DFT results

Calculations on a Cl atom (bonded to 2 Hf of the surface) of reacted Si2Cl6 (split into Cl4Si2 (on Hf and O) and 2 × Cl (on Hf)) on clean m-HfO2(-111) (adsorption density 0.76 nm⁻²) with r2SCAN ΔSCF on r2SCAN+rVV10 geometries (remark: its lab check passed, but had no case like this; other products may be lower) yield a core-level Cl 2p3/2 binding energy (from the vacuum level of the adsorbate-free surface, calibrated to one measured line) of 203.47 eV. With PBEsol ΔSCF on r2SCAN+rVV10 geometries, we obtain for a Cl atom (in ClIn; bonded to In) of reacted InCl3 (split into ClIn (on Rh) and 2 × Cl (on Rh)) on Rh(111) (clean surface) (adsorption density 1.01 nm⁻²) (remark: its lab check passed, but had no case like this; other products may be lower; a charge-transfer final state, so the main line may lie higher) a core-level Cl 2p3/2 binding energy (from the Fermi level, calibrated to one measured line) of 198.00 eV. With PBEsol ΔSCF on r2SCAN+rVV10 geometries, we obtain for a Cl atom (bonded to Mo, and to Ru of the surface) of intact adsorbed MoOCl4 on bare RuAl(110) surface (adsorption density 1.00 nm⁻²) (remark: its lab check passed, but had no case like this; at best metastable, as a reacted form is lower) a core-level Cl 2p3/2 binding energy (from the Fermi level, calibrated to one measured line) of 198.46 eV. With r2SCAN ΔSCF on r2SCAN+rVV10 geometries, we obtain for a Cl atom (in Cl4Ta; bonded to Ta, and to 2 Mo of the surface) of reacted TaCl5 (split into Cl4Ta (on Mo and O) and Cl (on Mo)) on Mo(110), with half a layer of O in threefold hollows (2×1) (coverage 0.89 per nm²) (remark: its lab check passed, but had no case like this; other products may be lower) a core-level Cl 2p3/2 binding energy (from the Fermi level, calibrated to one measured line) of 198.95 eV. Calculations on a Cl atom (bonded to 3 F) of gaseous chlorine trifluoride (ClF3) (free molecule) with HSE06 ΔSCF on r2SCAN+rVV10 geometries yield a core-level Cl 2p3/2 binding energy (from the vacuum level, calibrated to one measured line) of 213.12 eV and a core-level Cl 2p3/2 binding-energy shift (relative to Cl bonded to H in gaseous HCl) of 5.73 eV. Calculations on a Cl atom (bonded to B, and to W of the surface; one of 3 alike) of intact adsorbed BCl3 on W(110) (clean surface) (adsorption density 0.88 nm⁻²) with RPBE ΔSCF on r2SCAN+rVV10 geometries (remark: its lab check passed, but had no case like this; at best metastable, as a reacted form is lower) yield a core-level Cl 2p3/2 binding energy (from the Fermi level, calibrated to one measured line) of 199.73 eV. Calculations on a Cl atom (in ClSi; bonded to Si) of reacted SiH3Cl (split into ClSi (on Ir and O), 2 × H (on Ir) and OH (with O from the slab, with no bond to the surface)) on Ir(111)-(2×2)-O (θ = 1/4, fcc sites) (adsorption density 0.98 nm⁻²) with r2SCAN ΔSCF on r2SCAN+rVV10 geometries (remark: its lab check passed, but had no case like this; other products may be lower) yield a core-level Cl 2p3/2 binding energy (from the Fermi level, calibrated to one measured line) of 198.72 eV. Calculations on a Cl atom (bonded to Zr; one of 4 alike) of intact adsorbed ZrCl4 on Si(100)-(2×1), with one H on each dimer atom (coverage 0.85 per nm²) with r2SCAN ΔSCF on r2SCAN+rVV10 geometries (remark: its lab check passed, but had no case like this) yield a core-level Cl 2p3/2 binding energy (from the vacuum level of the adsorbate-free surface, calibrated to one measured line) of 204.25 eV.